Computed values

Within r2SCAN+rVV10, a surface Ru atom (bonded to 9 Ru, and to N and Hf of the adsorbate; 0.2 Å above the adsorbate-free surface's top heavy atom) beside intact adsorbed Hf(NMe2)4 on bare Ru(0001) slab (adsorbed at a surface density of 0.99 × 10¹⁴ per cm²) is found to have a Ru-Ru bond length (min) of 2.63 Å, a longest Ru–Ru bond length of 2.88 Å, a bond length between surface Ru and adsorbate N of 2.24 Å and a bond length between surface Ru and adsorbate Hf of 2.85 Å.